First-principles data

We ran LAK on the strontium silver sulfide SrAg2S2 (I41/amd, No. 141) and found that its calculated bandgap energy is 2.7 eV. When Cu2ZnGeS4 (Ama2) (-0.75% biaxial strain in the (100) plane) is calculated with HSE06, the calculated bandgap energy is 0.0 eV. As measured, unstrained Cu2ZnGeS4 (wurtz-stannite, Pmn21) has a band gap of 2.25 eV (direct). We ran r²SCAN on the lanthanum antimonide LaSb2 (Cmmm, No. 65) and found that its calculated bandgap energy is 0.0 eV. In experiments on LaSb2 (Cmce), the band gap is 0 eV (a metal, no gap). When the magnesium cadmium zinc telluride MgCd2Zn3Te6 (P3m1, No. 156) is calculated with r²SCAN, the calculated bandgap energy is 1.4 eV.